Crystal, Case, Functional, Remark, (0/-1) charge transition level above the VBM of amorphous ZrO₂ [eV], (-1/-2) charge transition level above the VBM of amorphous ZrO₂ [eV]
interstitial O near the a-ZrO₂/a-Al₂O₃ interface, "4.9 Å into the amorphous Al2O3 from interface 1, bonded to 2 Al + 1 O at charge +2, bonded to 4 Al at charge -2", HISS, one site in one model; a metastable level in HSE06; includes a wider rearrangement of the stack; not converged with the cell's size; the same calculation in HSE06 missed its lab check, 2.87, 2.10